First-principles data

1. Al1 Cr3 Li4 O8 [P2/m, #10]: r²SCAN+U E_form -2.57 eV/atom
2. As1 Cu1 Ge1 Te1 [Pmn21, #31]: r²SCAN E_form -0.09 eV/atom
3. Nd4 Te3 Zn1 [Pm-3m, #221]: r²SCAN+rVV10 E_form -1.34 eV/atom
4. C2 Cl9 Gd5 [P21/c, #14]: r²SCAN E_form -2.15 eV/atom
5. Mn1 Si2 Sm1 [Cmcm, #63]: r²SCAN E_form -0.66 eV/atom
6. Na2 Si1 Te4 Zn1 [I-4, #82]: r²SCAN E_form -0.62 eV/atom
7. BaRh2Ga2 [I4/mmm]: r²SCAN E_form -0.71 eV/atom
8. γ-Li2BeSiO4: r²SCAN E_form -2.82 eV/atom
9. CaV4O10 [P-1]: r²SCAN+U E_form -2.60 eV/atom
10. B1 O6 Sc3 [Pnma, #62]: r²SCAN E_form -3.53 eV/atom
11. ordered Hf0.25Zr0.75 [P-6m2, #187]: r²SCAN E_form 0.01 eV/atom
12. Co1 O6 Pt3 [Cmmm, #65]: r²SCAN+U E_form -0.87 eV/atom